{"formula": "Rb3UNp3S8", "sg": "R-3m", "xc": "r2SCAN+rVV10", "number of 4p electrons per rubidium atom in filled states": 6.0, "centre of gravity of the occupied Rb 4p states with respect to the top of the valence band [eV]": -11.88, "number of 6d electrons per uranium atom in filled states": 2.3, "number of 5f electrons per uranium atom in filled states": 2.9, "centre of gravity of the occupied U 5f states with respect to the top of the valence band [eV]": -0.98, "number of 6d electrons per neptunium atom in filled states": 1.9}